Calculated properties

| crystal | space group | theory | remark | net magnetization [μB/atom] |
|---|---|---|---|---|
| L11 PdPt | R-3m | r²SCAN | the magnetic order is undecided | 0.4 |